Computed values

[r2SCAN+rVV10 with HSE06 band edges] CaUO4(01-12) [R-3m] covered by BN(0001) [P63/mmc]: valence offset (film less substrate) = 1.62 eV, conduction offset (film less substrate) = 3.55 eV
[r2SCAN+rVV10 with HSE06 band edges] GaN(10-10) [P63mc] covered by BeSiN2(010) [Pna21]: valence offset (film less substrate) = -0.874 eV, conduction offset (film less substrate) = 2.43 eV
[r2SCAN+rVV10 with HSE06 band edges] Ga2O3(100) [C2/m] covered by SrCuAs(10-10) [P63/mmc]: valence offset (film less substrate) = 4.08 eV, conduction offset (film less substrate) = 0.435 eV
[r2SCAN+rVV10 with HSE06 band edges] Ho2O3(110) [Ia-3] covered by InSe(0001) [R3m] (remark: 4f levels left out): valence offset (film less substrate) = 0.682 eV, conduction offset (film less substrate) = -3.73 eV
[r2SCAN+rVV10 with HSE06 band edges] UO3(100) [Pm-3m] covered by Pb2ZrTiO6(110) [I4mm] [perovskite (100)]: valence offset (film less substrate) = 0.409 eV
[r2SCAN+rVV10 with HSE06 band edges] Fm-3m K2PtCl6(110) on Fd-3m Si(100), fit 4: valence offset (film less substrate) = -2.09 eV, conduction offset (film less substrate) = -0.277 eV
[r2SCAN+rVV10 with HSE06 band edges] Pm-3m CsAu(110) on P63/mmc MoSe2(0001): valence offset (film less substrate) = 1.10 eV, conduction offset (film less substrate) = 0.769 eV
[r2SCAN+rVV10 with HSE06 band edges] Fm-3m CaF2(111) on Pnma BaCu2S2(101): valence offset (film less substrate) = -5.48 eV, conduction offset (film less substrate) = 1.98 eV